First-principles data

HISS run on PoCl (No. 12), +0.75% biaxial strain in the (001) plane finished: theoretical band gap = 1.3 eV
r2SCAN+D3(BJ) run on Ti3Se2Te4 (P-3m1) finished: bulk modulus = 34 GPa
r²SCAN run on Mg₆Se₅S (No. 189) finished: static dielectric constant = 15
GGA-PBEsol run on ditungsten nitride (No. 166), at 8 GPa finished: lowest optical phonon at the zone centre (negative if imaginary) = 105.7 cm⁻¹
r²SCAN run on PdHgF6 (R-3) (remark: doubtful) finished: hole mass (harmonic mean over directions) = 3.075 m_e
HSE run on Ag2CuAuGa8 (I4/mmm) finished: theoretical band gap = 0.0 eV
r2SCAN-L run on BiGa₂SbSe₄Te₂ (No. 8) (remark: doubtful: the gap is so narrow that the bands may be crossed or inverted) finished: theoretical smallest direct gap = 0.488 eV
GGA-PBEsol run on wurtzite indium phosphide (No. 186), -3% biaxial strain in the (10-10) plane finished: energy relative to the unstrained cell = 18.82 meV/atom, mean in-plane stress, positive in tension = -3.933 GPa